compound; symmetry; system; functional; remark; adsorption energy per O atom relative to ½ O2 (negative = bound, no ZPE) [eV]
columbium (Nb); No. 229; suspended (110)-oriented film, 0.7 nm in thickness,, slab of 3 atomic layers, ordered O adlayer (6.4 atoms/nm²) on the top surface; DFT (r2SCAN); not checked against measurements; -4.71